Compound & Space group & Theory & Remark & Mixing energy relative to NaN$_{3}$ and LiN$_{3}$ in the R-3m structure [meV atom⁻¹] \\
\hline
NaLi$_{2}$N$_{9}$ & C2/m & HSE06 & doubtful: it includes the strain energy of another functional's geometry & 8.228 \\